PBE predicts that the thallium zirconium chloride Tl2ZrCl6 in Fm-3m, no. 225 has an E_f of -1.6 eV atom⁻¹.

r2SCAN+U predicts that the manganese palladium oxide MnPd2O6 in P-31m, no. 162 has a cell volume per atom of 12 A^3/atom.

r2SCAN predicts that the potassium iron oxide KFeO2 in R-3m, no. 166 has a net magnetic moment μ of 0.0 μ_B/atom.

PBE predicts that Ti3VGa4 intermetallic in P4/mmm, no. 123 has a density of 6.43 g cm⁻³, a cohesive energy of 4.36 eV atom⁻¹ and a total DOS at the Fermi energy of 0.70 per eV per atom.

r2SCAN gives LiOsO2F2 in P-42_1m, no. 113 a density of 6.88 g cm⁻³ and a cohesive energy of 4.84 eV atom⁻¹.

r2SCAN gives the copper zinc tungsten oxide Cu2ZnWO5 in P4/n, no. 85 an E_f of -1.4 eV atom⁻¹.

r2SCAN+U gives the cesium nickel palladium fluoride Cs2NiPdF6 in R-3m, no. 166 a density of 5.39 g cm⁻³ and a formation energy ΔE_cp relative to the most competing phases of 19 meV/atom.

PBE predicts that the uranium rhodium antimonide U4Rh7Sb6 in Im-3m, no. 229 has a cell volume per atom of 20 A^3/atom.